Simulation summary

CaIn2Se4 in No. 111; DFT-PBEsol; calculated density 4.400 g/cc; average nearest-neighbor distance ⟨d_NN⟩ 2.632 angstrom; unit-cell edge length a 5.764 angstrom; lattice parameter c 6.651 angstrom; average Ca-site bond length (4 nearest neighbors) 2.824 angstrom
Ba2ScTaO6 in P4/mmm; DFT-r2SCAN; V/N 14 Å3/atom
V6C3P in No. 146; PET-OMAD-S (machine-learned potential); B_0 233 GPa
Na2SrCdSb2 in P-4m2; DFT-HSE06 (remark: doubtful); directional harmonic mean hole mass ⟨1/m_h*⟩⁻¹ 0.664 m₀
AgAuAl in No. 65; TM (remark: doubtful: it includes the strain energy of another functional's geometry); relative energy vs. Fmm2 ordering 13.55 meV per atom
Co4AgAl5 in No. 123; DFT-r2SCAN; B_0 156 GPa
TiAg2Al in No. 123, same cell size and shape as TiCu2Al; DFT-PBEsol; frequency of the lowest Γ-point optical mode (negative values denote imaginary frequencies) 140.6 1/cm
FeCr2Te4 in No. 12; DFT-PBEsol; E_f -0.1 eV per atom
Pt2Al3 in P-3m1, +2.25% shear strain between [0001] and [1-100]; HSE03; calculated electronic band gap 0.0 eV
Sr3Ir7Cu2 in No. 166, 2.5 GPa; HSE12s (remark: doubtful); density of electronic states g(E) within roughly 0.4 eV on either side of the Fermi level 0.509 states/eV per atom
Pt6Ag2Zn in No. 69, biaxial ε_∥ = +3.6%, (001) plane; DFT-HSE06; calculated electronic band gap 0.0 eV
La2STeH2 in No. 164; DFT-PBEsol; frequency of the lowest Γ-point optical mode (negative values denote imaginary frequencies) 97.70 1/cm; mean high-frequency relative permittivity 9.038; n_∞ (orientational average) 3.006
CaCdMg4Cu4 in P-1; HSE12s; V/N 20 Å3/atom
CaCrRh2 in No. 123, 3 GPa; DFT (LDA); calculated electronic band gap 0.0 eV
IrCu7 in No. 123; PET-OMat-S (machine-learned potential) (remark: without LO-TO splitting); highest optical phonon frequency at Γ 240 1/cm
CaNbVO6 in No. 1; HLE17; median optical transition energy E_med 5.740 eV
y-Y2Si2O7, biaxial ε_∥ = +1%, (010) plane; DFT-r2SCAN (remark: doubtful); directional harmonic mean hole mass ⟨1/m_h*⟩⁻¹ 4.804 m₀
CaGa in No. 62; DFT-HSE06; E_f -0.5 eV per atom
Hf8Ni4As3P in Cm; DFT-PBEsol; density of electronic states g(E) within roughly 0.4 eV on either side of the Fermi level 0.657 states/eV per atom
RbYbSe2 in R-3m, +1% biaxial strain in the (0001) plane; MACE-MPA-0 (machine-learned potential) (remark: doubtful: it relaxed to a cell whose proportions differ from the given one's by over 8%); V/N 33 Å3/atom
Lu2Cu2SrPbS6 in No. 38, uniaxially strained by -1.5% along [100]; DFT-PBEsol; V/N 20 Å3/atom
ordered FeCu2In0.5Ga0.5 in No. 123, same cell size and shape as Fe2Rh4InGa; DFT-r2SCAN; magnetic moment per atom 0.8 Bohr magnetons per atom
AgBC4As4 in P-43m; DFT-r2SCAN; directional harmonic mean hole mass ⟨1/m_h*⟩⁻¹ 2.140 m₀; median optical transition energy E_med 4.072 eV
C11H20N2O3 in No. 1, 4 GPa; rVV10 (remark: doubtful); directional harmonic mean hole mass ⟨1/m_h*⟩⁻¹ 3.762 m₀